Task: estimate the r2SCAN result for V2Cu8Sb2H in P4/mmm, no. 123.
Answer: magnetic moment 0.00 μB/atom